Simulation summary

| Compound | Symmetry | Method | Result |
|---|---|---|---|
| titanium nitride fluoride (TiNF) | #129 | r²SCAN | shortest Ti–F distance 1.78 Å; shortest Ti–N distance 2.00 Å |
| Hf5ZrZn4 | P4/mmm | r²SCAN | shortest Hf–Zn distance 2.84 Å; shortest Hf–Zr distance 3.14 Å |